At the r²SCAN+rVV10 level, the band of the bend of SiH bonded to three Si (6 modes per cell) at the reacting site before the step N-H* + HfCl4 → N-HfCl3* + HCl on Si(100)-(2×1) with 0.5 ML NH2 and 0.5 ML H (one of each on every dimer, NH2 all on one side of the row) (1.2 nm² supercell) shows a harmonic wavenumber of the band's lowest mode of 602 cm-1 and a harmonic wavenumber of the band's highest mode of 626 cm-1.
According to RPBE ΔSCF on r²SCAN+rVV10 geometries, a surface Al atom (bonded to 6 Ni and 4 Al, and to C of the adsorbate; level with the adsorbate-free surface's top heavy atom; one of 2 alike) beside reacted CF2 (split into CF (on Al and Ni) and F (on Al)) on pristine NiAl (110) facet (at a coverage of 1.08/nm²) (remark: its lab check passed, but had no case like this; other products may be lower) has a core-level Al 2p3/2 binding-energy shift (relative to the substrate's own line) of 0.05 eV.
At the LC-ωPBE + transition-state theory with a kT/h prefactor level, a gallium dangling bond back-bonded to three nitrogen atoms near the interface of Si3N4 on polar Al0.25Ga0.75N faces (0.6 Å into the Al0.25Ga0.75N from interface 1, the metal face, (0001), of Al0.25Ga0.75N against Si3N4, total charge 0, reaction: Ga• + H2O → Ga-OH + H) (remark: one path at one site in one model; the bonds that change differ from those named; a higher saddle may be missing; the products have a lower arrangement; not checked against measurements) shows a log10 of the zero-point-corrected reverse rate per second (at 125 °C) of 3.3 and a log10 of the zero-point-corrected reverse rate per second (at 400 °C) of 7.5.
According to rev-vdW-DF2, bulk solid Ga(C2H7N)H3 (C2H7N structure in SMILES: CNC) (molecular crystal in the C2/c structure, primitive cell of 4 formula units) (remark: this method missed its lab check on differences between like compounds) has a change in zero-point energy on sublimation of -3.0 kJ/mol.
At the RPBE//rev-vdW-DF2 level, the reaction Ru(Me-amd)(CO)2* → Ru(CO)2* + Me-amd* on Ru/Si-terminated CsCl-type RuSi(110) (Me-amd: N,N'-dimethylacetamidinate) (remark: the saddle has no imaginary mode on a rigid slab; the surface itself rearranges) shows an activation barrier from the adsorbed reactant of 0.37 eV.
According to r²SCAN+rVV10, (1-ethyl-1,4-cyclohexadiene)(ethylbenzene)ruthenium adsorbed on a full inhibitor layer of aniline (bound by aniline → C6H6N* + ½ H2; 4.5 per nm²) on TiN(100) (clean surface) (1.78 nm² surface unit cell) (remark: its electronic state is in doubt) has a shortest distance from the molecule's H to an inhibitor's H of 2.17 Å, a height of the precursor's Ru above the undisturbed layer's top heavy atom of 3.8 Å and a net Bader charge of the adsorbed molecule of 0.01 e.
According to r2SCAN meta-GGA, N on O's site in amorphous In-Ga-Zn oxide (In:Ga:Zn = 1:1:2) (at an O site originally bonded to Ga at 1.90 Å, Zn at 2.08 Å, In at 2.09 Å, Zn at 2.25 Å) (remark: a learned potential made the glass; not checked against measurements, and a related check on crystals missed; a single hole may be bound too weakly; one site in one model) has a transition level below conduction band (0/-1) of 1.09 eV and a transition level above valence band (0/-1) of 0.24 eV.
According to transition-state theory on optB88-vdW//r²SCAN+rVV10, the reaction MoCl4* + H2 → MoHCl3* + HCl on Cu2O(100) with 5.6 bridging OH per nm² (a model of copper's native oxide), carrying the product of O-H* + MoCl5 → O-MoCl4* + HCl (1.43 nm² cell, gas at 10 Pa) (remark: not checked against measurements; a lower path may exist) has a log10 of the net rate per site in s⁻¹, ignoring competing reactions (150 °C) of -11.4, a log10 of the net rate per site in s⁻¹, ignoring competing reactions (250 °C) of -8.7, a log10 of the net rate per site in s⁻¹, ignoring competing reactions (350 °C) of -6.9 and a log10 of the net rate per site in s⁻¹, ignoring competing reactions (450 °C) of -5.6.
At the DFT-LDA level, the ferroelectric orthorhombic phase of HfO2 with 50% Zr on cation sites, the dopants filling neighbouring cation layers perpendicular to [100] one after another (fully relaxed Hf16Zr16O64 supercell, single-domain, x_1 along the long axis and x_3 along P, with P referenced to fluorite) (remark: not checked against measurements) shows a piezoelectric constant e33 of -1.63 C/m², a piezoelectric constant e31 of -1.24 C/m², a piezoelectric constant e32 of -1.54 C/m², a piezoelectric constant e15 of -0.18 C/m² and a piezoelectric constant e24 of 0.74 C/m².
At the rev-vdW-DF2//r²SCAN+rVV10 level, the reaction Ru(dmbd)(CO)3 → Ru(dmbd)(CO)2* + CO (Ru(dmbd)(CO)3 = tricarbonyl(2,3-dimethylbutadiene)ruthenium) at a full inhibitor layer of butanal (bound by butanal → C4H8O*; 0.9 per nm²) on a-Si3N4 with 4.3 NH2/nm² and 4.3 NH/nm² (1.16 nm² surface unit cell) (remark: not checked against measurements; a spectator ligand has slipped on or left its metal; its edge-sharing tetrahedra may be unusually reactive; one patch of a glass that a learned potential made; the slab has a lower form) shows a reaction energy (from the separated reactants to the separated products) of 1.47 eV.
At the optB88-vdW//r²SCAN+rVV10 level, the reaction [C4H4N]* + HfCl4 → Cl* + [C4H4N]HfCl3 at a full inhibitor layer of pyrrole (bound by pyrrole + OH* → C4H4N* + H2O; 3.3 per nm²), less one molecule per cell, on amorphous HfO2 film surface with an areal OH density of 6.7/nm² (1.19 nm² surface unit cell) (remark: not checked against measurements; from a constrained structure, not a true saddle; one patch of a glass that a learned potential made; the products lie above the transition state) shows a transition-state energy (relative to the separated reactants) of -0.87 eV.
At the binary-encounter-Bethe (BEB) theory on Hartree-Fock orbitals with an ωB97M-V threshold level, gaseous BH2Me (name: methylborane) (remark: not checked against measurements) shows a total electron-impact ionization cross section at 12 eV of 0.0114 Å², a total electron-impact ionization cross section at 15 eV of 0.495 Å², a total electron-impact ionization cross section at 20 eV of 1.86 Å², a total electron-impact ionization cross section at 30 eV of 3.86 Å², a total electron-impact ionization cross section at 50 eV of 5.41 Å² and a total electron-impact ionization cross section at 70 eV of 5.68 Å².